DFT results

- AgS<sub>2</sub> (Pa-3): DFT-r2SCAN formation energy -0.08 eV per atom
- thorium dodecaboride (Fm-3m): DFT-r2SCAN formation energy -0.26 eV per atom
- Fe<sub>3</sub>O<sub>2</sub>(O<sub>2</sub>)<sub>3</sub> (R-3m): DFT-HSE06 formation energy -0.84 eV per atom
- quartz-type BAsO4 (P3121): DFT-r2SCAN formation energy -1.79 eV per atom
- AcAg4Tl (F-43m): DFT-r2SCAN formation energy -0.22 eV per atom
- YPd2O4 (I41/a): DFT-r2SCAN formation energy -1.81 eV per atom
- LiSi<sub>2</sub>N<sub>3</sub> (Cmc2<sub>1</sub>): DFT-r2SCAN formation energy -1.32 eV per atom
- CaCd<sub>4</sub>O<sub>5</sub> (I4/m): DFT-r2SCAN formation energy -1.66 eV per atom
- thiospinel Ni2CoS4 (Fd-3m): DFT-r2SCAN formation energy -0.49 eV per atom
- tetragonal AuY5Te4 (I4/m): r2SCAN+rVV10 formation energy -1.45 eV per atom
- Ag<sub>2</sub>CdSiTeS<sub>3</sub> (Cm): DFT-r2SCAN formation energy -0.46 eV per atom
- InHf<sub>4</sub>N<sub>3</sub> (P6<sub>3</sub>/mmc): DFT-r2SCAN formation energy -1.52 eV per atom
- SrAl<sub>3</sub>Si (I4mm): DFT-r2SCAN formation energy -0.26 eV per atom
- CaBeGe<sub>2</sub>As<sub>4</sub> (I-4): B3LYP formation energy -0.27 eV per atom
- YBiO<sub>4</sub> (P2<sub>1</sub>/c): r2SCANh formation energy -2.19 eV per atom
- BaBiO<sub>2</sub>(NO<sub>3</sub>) (Cm): r2SCANh formation energy -1.47 eV per atom